Simulation summary

Task: estimate the r2SCAN result for a (101) slab of InCu2O4 (I41/a) (O-terminated, with O and 3 Cu beneath, from the bulk band edges).
Answer: ionization energy 6.71 eV

Q: What does r2SCAN+rVV10 give for a (100) slab of ordered MgTe0.75Se0.25 (P-4m2) (Mg2TeSe-terminated, with Mg2Te2 beneath, from the bulk band edges)?
A: The ionization energy is 6.00 eV.

Q: What does r2SCAN give for a (100) slab of monoclinic Gd2O3 (C2/m) (O-terminated, with Gd beneath, from the bulk band edges)?
A: The ionization energy is 5.32 eV.

Q: What does r2SCAN give for a (100) slab of ordered inverse spinel TiMg2O4 (Mg3TiO4-terminated, with 2 O and 2 Mg beneath, from the bulk band edges)?
A: The ionization energy is 7.17 eV.

Q: What does r2SCAN+U give for a (011) slab of AlFeF5 (Immm) (F-terminated, with Fe beneath, from the bulk band edges)?
A: The ionization energy is 5.67 eV.

Task: estimate the r2SCAN+rVV10 result for the (010) surface of Rb2ZnBr4 (Pnma) (ending in Br over Rb2ZnBr2, from the bulk band edges).
Answer: ionization energy 6.89 eV

Q: What does r2SCAN+rVV10 give for a (010) slab of gamma-SeO2 (Pmc21) (O-terminated, with SeO (out of SeO3), 2 O (out of SeO3), Se, O, Se, 2 O and SeO beneath, from the bulk band edges)?
A: The ionization energy is 8.69 eV.

Q: What does r2SCAN+rVV10 give for a (1-11) slab of C16H12NiO12 (P-1) (terminated by H2O (out of H2O2), with a half layer of H, O (out of H2O2) and H2O beneath, from the bulk band edges)?
A: The ionization energy is 5.68 eV.

Task: estimate the HSE06 result for the (001) surface of monoclinic SiP2O7 (P21/c) (ending in O over O, from the bulk band edges).
Answer: ionization energy 11.63 eV

Task: estimate the HSE06 result for a (110) slab of VBaOF4 (Fdd2) (OF-terminated, with F beneath, from the bulk band edges).
Answer: ionization energy 7.47 eV

Q: What does HSE06 give for the (011) surface of LaCrO4 (P21/c) (ending in O over O and LaCr, from the bulk band edges)?
A: The ionization energy is 6.61 eV.

Task: estimate the r2SCAN result for a (100) slab of ordered ZnSe0.875S0.125 (F-43m) (terminated by a half layer of Zn, with Se3S beneath, from the bulk band edges).
Answer: ionization energy 5.63 eV

Q: What does HSE06 give for a (10-14) slab of 57R-SiC (terminated by Si (out of Si2C), with a half layer of C, Si (out of SiC2), C, a half layer of Si4C4, Si, SiC, C (out of SiC), Si (out of SiC), C, Si3C4 (out of Si4C4) and Si beneath, from the bulk band edges)?
A: The ionization energy is 5.99 eV.
Experimentally, SiC (phase not stated) has an ionisation energy of 6.5 eV (approximate value).

Q: What does r2SCAN give for a (001) slab of ZnCu2SiSeS3 (Cm) (terminated by a half layer of Cu, with 2 S beneath, from the bulk band edges)?
A: The ionization energy is 4.87 eV.

Task: estimate the r2SCAN result for a (011) slab of TbNaP2S6 (P-1) (S-terminated, with Na beneath, from the bulk band edges) (remark: 4f levels left out).
Answer: ionization energy 6.07 eV

Task: estimate the r2SCAN+rVV10 result for a (112) slab of BiOS (I4/mmm) (Bi-terminated, with S beneath, from the bulk band edges).
Answer: ionization energy 4.57 eV